Calculated properties

compound, space group, functional, computed Eg^dir (with SOC) [eV]
AuBO3, "P21/c, No. 14", r2SCAN+rVV10, 1.54